Computed values

Calculations on a film, in (110) orientation, of Ta3Ag2 (~7 Å thick, outermost Ag replaced by Cd) with DFT-r2SCAN yield a WF of 4.58 eV.
With DFT-r2SCAN, we obtain for the (110) face of Ba2GaSn6 (space group Fm-3m, no. 225) (10.8 Å thick layer) (remark: doubtful: the cell's symmetry or starting geometry may have kept it from a lower structure) a WF of 3.56 eV.